Q: What does r2SCAN+DMFT at 600 K with a fixed double counting give for A-site-ordered perovskite SrCu3Ru4O12 (double counting: fixed, kelvin: 600)?
A: The minimum of the magnetic-ion character at the VBM and at the CBM (DMFT, 0 if gapless or if the gap is set by a wide band) is 0.00 %.